Simulation summary

DFT (PBEsol) gives tetragonal CaPt₂Ga₂ (I4/mmm) a C33 of 169.8 GPa, a C44 of 28.86 GPa, an isotropic Poisson ratio (VRH) of 0.411, an isotropic aggregate V_P of 3.690 km/s, a v_t (polycrystal) of 1.435 km/s and a θ_D from the mean sound velocity of 182.5 K.

r2SCAN meta-GGA gives D1a MoNi₄ a C33 of 328.2 GPa, a C44 of 142.3 GPa, an isotropic Poisson ratio (VRH) of 0.327, an isotropic aggregate V_P of 6.251 km/s, a v_t (polycrystal) of 3.172 km/s and a θ_D from the mean sound velocity of 471.3 K.

DFT (PBEsol) predicts that RhPd8 (I4/mmm) has a C33 of 265.1 GPa, a C44 of 86.57 GPa, an isotropic Poisson ratio (VRH) of 0.366, an isotropic aggregate V_P of 4.938 km/s, a v_t (polycrystal) of 2.268 km/s and a θ_D from the mean sound velocity of 312.5 K.

DFT (PBEsol) predicts that tetragonal Ag₂AuVS₄ (I-42m) has a C33 of 85.79 GPa, a C44 of 8.27 GPa, an isotropic Poisson ratio (VRH) of 0.446, an isotropic aggregate V_P of 3.868 km/s, a v_t (polycrystal) of 1.213 km/s and a θ_D from the mean sound velocity of 149.0 K.